Ag substituting for Au (site 1 of 3) in AuCuSn2 [R3] (1 in 6) was studied in GGA-PBEsol, where its electronic DOS in a window of about ±0.4 eV centered on the Fermi energy equals 0.339 states/eV per atom.